Computed values

O₆PbSrTi₂ in P4/mmm, lattice fixed to that of SrPbSn₂O₆ / r2SCAN / mean NN distance: 2.196 Å / average of the 6 shortest interatomic distances from the Ti site: 2.034 Å
Ge₄S₅Se₃, atomically thin sheet / PBEsol / mean NN distance: 2.429 Å / out-of-plane distance between the outermost atoms: 3.076 Å / lattice parameter along the a axis: 3.467 Å / lattice parameter b: 11.94 Å / average of the 6 shortest interatomic distances from the Ge site: 2.460 Å
InGa7P5As3 in Cm, +2% uniaxial strain along [010], other dimensions held / PBE / mean NN distance: 2.423 Å / minimum first-shell distance around As: 2.483 Å / longest As bond length in the first coordination shell: 2.514 Å
WTiSe3Te, sheet, +1.5% biaxial strain in its plane / PBE / mean NN distance: 2.597 Å / out-of-plane distance between the outermost atoms: 3.497 Å / minimum first-shell distance around W: 2.558 Å / longest W bond length in the first coordination shell: 2.755 Å
Fe₃Lu₂Ru₃Si₄ in P2/m, lattice fixed to that of La₂Ru₃Fe₃Si₄ / PBEsol / mean NN distance: 2.482 Å / average of the 20 shortest interatomic distances from the Lu site: 3.259 Å
Ni7Si4 in P-6m2, +1% biaxial strain in the (0001) plane, other dimensions held / PBEsol / mean NN distance: 2.301 Å / minimum first-shell distance around Si: 2.228 Å / longest Si bond length in the first coordination shell: 2.545 Å
CCa₂LaP in P4mm, (001) plane strained biaxially by +1.5%, remaining dimensions unchanged / r2SCAN / mean NN distance: 2.503 Å / minimum first-shell distance around La: 2.254 Å / longest La bond length in the first coordination shell: 2.254 Å
Bi₂CrO₈Ti in C2, lattice fixed to that of Bi₂TiMoO₈ / PBE (remark: doubtful) / mean NN distance: 1.876 Å / average of the 4 shortest interatomic distances from the Cr site: 1.672 Å
Ge₃Ni₂Ru₂Si in Pm, lattice fixed to that of Co₂Ni₂SiGe₃ / PBEsol / mean NN distance: 2.305 Å / average of the 10 shortest interatomic distances from the Ru site: 2.552 Å
Ag₂CO₃ in P-1, lattice fixed to that of Na₂CO₃ / PBE / mean NN distance: 1.612 Å / average first-shell bond length around the Ag site: 2.543 Å
CrMoO₆ in P4mm, lattice fixed to that of WMoO₆ / PBE (remark: doubtful) / mean NN distance: 1.749 Å / average of the 5 shortest interatomic distances from the Cr site: 1.800 Å
NbS₂, atomically thin sheet, both in-plane lattice constants changed by -3% / PBEsol / mean NN distance: 2.446 Å / out-of-plane distance between the outermost atoms: 3.174 Å / minimum first-shell distance around Nb: 2.446 Å / longest Nb bond length in the first coordination shell: 2.446 Å
Y2Ni3AsCl in R3m, on the lattice of Y2Ni3PCl / PBE / mean NN distance: 2.460 Å / average of the 3 shortest interatomic distances from the As site: 2.331 Å
Al₂GaSb₃ in I-4m2, uniaxial [001] strain of +1%, laterally clamped / PBEsol / mean NN distance: 2.670 Å / minimum first-shell distance around Al: 2.676 Å / longest Al bond length in the first coordination shell: 2.678 Å
BiCuS₂ in R3m, lattice fixed to that of CuBiSe₂ / PBE / mean NN distance: 2.578 Å / average first-shell bond length around the S site: 2.686 Å
Ge₃Ni₃PdSi in Pm, uniaxial [100] strain of +3.6%, laterally clamped / LDA / mean NN distance: 2.351 Å / minimum first-shell distance around Ni: 2.292 Å / longest Ni bond length in the first coordination shell: 2.907 Å
As₃MoTaW in Amm2, lattice fixed to that of TaWMoP₃ / r2SCAN / mean NN distance: 2.475 Å / average of the 6 shortest interatomic distances from the As site: 2.481 Å
AlB₂InN₄ in Pm, (010) plane strained biaxially by +3%, remaining dimensions unchanged / r2SCAN / mean NN distance: 1.640 Å / minimum first-shell distance around B: 1.482 Å / longest B bond length in the first coordination shell: 1.550 Å
HfS3 in P21/m, +4.5% biaxial strain in the (001) plane, other dimensions held / PBE+D3(BJ) / mean NN distance: 2.343 Å / minimum first-shell distance around S: 2.083 Å / longest S bond length in the first coordination shell: 2.775 Å
Cs₂O₁₂SrV₄ in P4/mmm, uniaxial [001] strain of +3%, laterally clamped / r2SCAN / mean NN distance: 1.905 Å / minimum first-shell distance around Sr: 2.658 Å / longest Sr bond length in the first coordination shell: 2.658 Å
BiS₃Sb₃Te₃, atomically thin sheet, both in-plane lattice constants changed by +6% / PBE / mean NN distance: 2.772 Å / out-of-plane distance between the outermost atoms: 6.738 Å / minimum first-shell distance around Bi: 2.922 Å / longest Bi bond length in the first coordination shell: 3.159 Å
C₅VZr₄ in R-3m, (0001) plane strained biaxially by +1.5%, remaining dimensions unchanged / PBEsol / mean NN distance: 2.294 Å / minimum first-shell distance around V: 2.202 Å / longest V bond length in the first coordination shell: 2.202 Å
ZrSi7C8 in P3m1, on the lattice of GeSi7C8 / PBE / mean NN distance: 1.881 Å / average of the 4 shortest interatomic distances from the Zr site: 2.098 Å
FeMnNi in Fmm2, +2% uniaxial strain along [100], other dimensions held / PBE / mean NN distance: 2.495 Å / minimum first-shell distance around Fe: 2.483 Å / longest Fe bond length in the first coordination shell: 2.524 Å